DFT results

Task: estimate the optB88-vdW result for an I atom occupying a Te lattice site (site 3 of 3) in orthorhombic Sr2GeTe4 in Ama2 (1 in 16) (remark: doubtful: it includes the strain energy of another functional's geometry).
Answer: energy of substitution -0.47 eV

Q: What does r²SCAN+SOC give for a Hf atom occupying a Ta lattice site in orthorhombic TaNi5 in Cmmm (1 in 6) (remark: doubtful: it includes the strain energy of another functional's geometry)?
A: The energy of substitution is -0.32 eV.

Q: What does PET-OMAD-S (machine-learned potential) give for a Se atom occupying a S lattice site (site 3 of 6) in trigonal ordered SnS1.5Te0.5 in P3m1 (1 in 18) (remark: doubtful: it includes the strain energy of another functional's geometry)?
A: The energy of substitution is 0.13 eV.

Q: What does MACE-MPA-0 (machine-learned potential) give for Hf substituting for Sc in ScIn2N3 in P-3m1 (1 in 4)?
A: The energy of substitution is 0.24 eV.

Q: What does DFT (r2SCAN) give for a Ge atom occupying a P lattice site in orthorhombic AlB4N3P2 in Imm2 (1 in 10)?
A: The energy of substitution is 3.60 eV.

Q: What does DFT (r2SCAN) give for a Sr atom occupying an Y lattice site in tetragonal YFeC in P42/mmc (1 in 8)?
A: The energy of substitution is 2.18 eV.

Task: estimate the hybrid DFT (HSE06) result for an In atom occupying a Ga lattice site in hexagonal MgAu2Ga in P63/mmc (1 in 8).
Answer: energy of substitution 0.21 eV

Task: estimate the hybrid DFT (HSE06) result for Co substituting for Si in orthorhombic BeSiN2 in Pna21 (1 in 8) (remark: doubtful: the cell isn't fully relaxed).
Answer: energy of substitution 5.98 eV

Task: estimate the BEEF-vdW result for a Eu atom occupying a Sr lattice site in orthorhombic Sr2Pt4AlSi3 in C222 (1 in 6) (remark: doubtful: it includes the strain energy of another functional's geometry).
Answer: energy of substitution -0.32 eV

Task: estimate the MACE-MPA-0 (machine-learned potential) result for Pb substituting for Al (14-fold site) in Fe4Al3Si in P4/mmm (1 in 12).
Answer: energy of substitution 3.51 eV

Q: What does DFT-PBEsol give for a Hf atom occupying a vanadium lattice site in monoclinic CoVO4 in C2/m (1 in 6)?
A: The energy of substitution is -1.01 eV.

Task: estimate the MACE-MPA-0 (machine-learned potential) result for a Ni atom occupying an In lattice site in TlSe-type In0.5Ga0.5Te (1 in 8) (remark: doubtful: the cell's symmetry or starting geometry may have kept it from a lower structure).
Answer: energy of substitution 2.72 eV

Task: estimate the DFT (LDA) result for an In atom occupying a Zn lattice site in monoclinic Sr2ZnNSb in P21/m (1 in 8) (remark: doubtful: it includes the strain energy of another functional's geometry).
Answer: energy of substitution 1.04 eV

Q: What does PET-OMat-S+D3(BJ) (machine-learned potential) give for an I atom occupying a Se lattice site in monoclinic P2Se in P21/m (1 in 8)?
A: The energy of substitution is 0.28 eV.

Task: estimate the WC result for a Co atom occupying a Pd lattice site (next to 3 Ag, 6 Pd and 5 Sc) in rhombohedral Sc3Pd4Ag in R-3m (1 in 16) (remark: doubtful: it includes the strain energy of another functional's geometry).
Answer: energy of substitution 1.44 eV

Task: estimate the DFT (r2SCAN) result for As substituting for Ge in BaIn4Ge2 in P42/mnm (1 in 8) (remark: doubtful).
Answer: energy of substitution -0.41 eV